According to DFT-r2SCAN, a nanosheet of zinc thiogallate has an electron affinity of 3.81 eV.